r2SCAN+rVV10 gives ErAs(100) on a NbB2(10-11) substrate a work of separation of 1.53 J/m², a shortest distance across of 2.18 Å and a contact potential of -0.33 eV.